CdCl2-type NiI2 in R-3m by r2SCAN+U+rVV10 (remark: in its own antiferromagnetic order) => magnetic moment per atom 0.00 μB per atom